Computed values

compound & space group & method & hole eff. mass (directional harmonic avg.) [m₀] \\
\hline
AlGa₂InS₆ & R3 & PBEsol & 0.600 \\